DFT results

BiSbTe3, sheet, +3% biaxial strain in its plane
functional: PBE+D3
theoretical band gap Eg: 0.55 eV

Ba2TiSnO6 (space group P4/mmm)
functional: PBEsol
remark: doubtful: it includes the strain energy of another functional's geometry
E_f: -2.73 eV atom⁻¹